- AuSbAsBr [P3m1], at 2 GPa: PET-MAD-S 1.6 (machine-learned potential) volume 23.6 Å³ per atom